| Compound | Symmetry | Case | Theory | Remark | Surface energy [J/m2] |
|---|---|---|---|---|---|
| HfZrN | P3m1 | (11-20) surface, 4.8 Å film | r2SCAN+SOC | doubtful: it includes the strain energy of another functional's geometry | 2.20 |
| Fe₃Ga₂ | R3̄m | (112̄0) slab, 8.1 Å thick film | r2SCAN | doubtful: it includes the strain energy of another functional's geometry | 1.65 |